First-principles data

Crystal & Symmetry & Method & Result & experiment \\
\hline
Ba$_{3}$ZnSi$_{2}$ & P2$_{1}$/c, #14 & r2SCAN shifted to the HSE06 gap & refractive index at 589 nm (perpendicular to the bc plane) 3.58; refractive index at 589 nm (along b) 3.52; refractive index at 589 nm (along c) 3.58 & - \\
YWN$_{3}$ & Pm, #6 & r2SCAN shifted to the HSE06 gap & refractive index at 589 nm (at 43° from c) 2.72; refractive index at 589 nm (along b) 3.05; refractive index at 589 nm (at 21° from a) 3.17 & - \\
CsBiSiO$_{4}$ & P2$_{1}$/m, #11 & r2SCAN shifted to the HSE06 gap & refractive index at 589 nm (along c) 1.81; refractive index at 589 nm (along b) 1.83; refractive index at 589 nm (perpendicular to the bc plane) 1.88 & - \\
Ce2SbS5Br & P21/c & r2SCAN shifted to the HSE06 gap & refractive index at 589 nm (along b) 2.44; refractive index at 589 nm (at 7° from c) 2.48; refractive index at 589 nm (nearly perpendicular to the bc plane) 2.62 & - \\
Pb3SnTe4 & P4/mmm & r2SCAN+rVV10 shifted to the HSE06 gap & refractive index at 589 nm (across c) 6.55; refractive index at 589 nm (along c) 7.65 & - \\
lithium indium double tungstate & C2/c, #15 & r2SCAN shifted to the HSE06 gap & refractive index at 589 nm (along b) 2.13; refractive index at 589 nm (at 32° from c) 2.20; refractive index at 589 nm (at 33° from a) 2.23 & - \\
AlGeF$_{5}$ & Immm, #71 & r2SCAN shifted to the HSE06 gap & refractive index at 589 nm (along a) 1.61; refractive index at 589 nm (along b) 1.58; refractive index at 589 nm (along c) 1.57 & - \\
copper sulphate & P2$_{1}$/m, #11 & r2SCAN+rVV10 shifted to the HSE06 gap & refractive index at 589 nm (at 21° from c) 1.60; refractive index at 589 nm (along b) 1.84; refractive index at 589 nm (at 18° from a) 1.85 & CuSO4 (hydrocyanite): refractive index 1.733 (at 589 nm, single value) \\
Ag$_{3}$AlSe$_{3}$ & P2$_{1}$/c, #14 & r2SCAN+rVV10 shifted to the HSE06 gap & refractive index at 589 nm (at 57° from a) 2.98; refractive index at 589 nm (along b) 3.20; refractive index at 589 nm (at 12° from c) 3.20 & - \\
AgBiOTe & P4/nmm, #129 & r2SCAN shifted to the HSE06 gap & refractive index at 589 nm (across c) 4.02; refractive index at 589 nm (along c) 4.93 & - \\
HgCdTe2 & Cm & r2SCAN+rVV10 shifted to the HSE06 gap & refractive index at 589 nm (at 16° from a) 3.19; refractive index at 589 nm (at 11° from c) 3.21; refractive index at 589 nm (along b) 3.24 & - \\
LiBH4·H2O & P21/c & r2SCAN+rVV10 shifted to the HSE06 gap & refractive index at 589 nm (along c) 1.47; refractive index at 589 nm (perpendicular to the bc plane) 1.50; refractive index at 589 nm (along b) 1.51 & - \\
Ca$_{4}$As$_{2}$S & I$\bar{4}$2d, #122 & r2SCAN shifted to the HSE06 gap & refractive index at 589 nm (across c) 3.00; refractive index at 589 nm (along c) 3.09 & - \\
Ba3CaU2S9 & P-3m1 & r2SCAN+rVV10 shifted to the HSE06 gap & refractive index at 589 nm (across c) 2.81; refractive index at 589 nm (along c) 2.76 & - \\
(NH4)2HPO3·H2O & P21/c & r2SCAN+rVV10 shifted to the HSE06 gap & refractive index at 589 nm (along a) 1.49; refractive index at 589 nm (along b) 1.50; refractive index at 589 nm (perpendicular to the ab plane) 1.51 & - \\
Rb5O2F & Cmcm & r2SCAN+rVV10 shifted to the HSE06 gap & refractive index at 589 nm (along a) 1.69; refractive index at 589 nm (along b) 1.91; refractive index at 589 nm (along c) 1.94 & - \\
C$_{5}$H$_{12}$MgN$_{2}$O$_{9}$ & P$\bar{1}$, #2 & r2SCAN+rVV10 shifted to the HSE06 gap & refractive index at 589 nm (perpendicular to the bc plane) 1.46; refractive index at 589 nm (at 27° from c) 1.72; refractive index at 589 nm (at 37° from b) 1.86 & - \\
Pr$_{4}$O$_{3}$I$_{4}$ & Pmm2, #25 & r2SCAN+rVV10 shifted to the HSE06 gap & refractive index at 589 nm (along a) 2.12; refractive index at 589 nm (along b) 2.65; refractive index at 589 nm (along c) 1.92 & - \\
EuMgH$_{4}$ & Cmc2$_{1}$, #36 & r2SCAN shifted to the HSE06 gap & refractive index at 589 nm (along a) 3.29; refractive index at 589 nm (along b) 2.99; refractive index at 589 nm (along c) 2.89 & - \\
ZnNa2B6O11 & C2/c & r2SCAN shifted to the HSE06 gap & refractive index at 589 nm (nearly perpendicular to the bc plane) 1.54; refractive index at 589 nm (along b) 1.58; refractive index at 589 nm (at 5° from c) 1.61 & - \\
RbSc$_{2}$InS$_{4}$ & P$\bar{6}$m2, #187 & r2SCAN shifted to the HSE06 gap & refractive index at 589 nm (across c) 2.86; refractive index at 589 nm (along c) 2.84 & - \\
LiAgHgCl$_{4}$ & Imma, #74 & r2SCAN shifted to the HSE06 gap & refractive index at 589 nm (along a) 1.99; refractive index at 589 nm (along b) 2.05; refractive index at 589 nm (along c) 2.03 & - \\
C$_{3}$H$_{5}$F$_{5}$O$_{2}$S & P2$_{1}$/c, #14 & r2SCAN+rVV10 shifted to the HSE06 gap & refractive index at 589 nm (at 56° from a) 1.48; refractive index at 589 nm (along b) 1.55; refractive index at 589 nm (at 32° from c) 1.56 & - \\
CaLa2CoO6 & P-1 & r2SCAN+U shifted to the HSE06 gap & refractive index at 589 nm (at 35° from b) 2.34; refractive index at 589 nm (at 55° from c) 2.40; refractive index at 589 nm (at 47° from c) 2.40 & - \\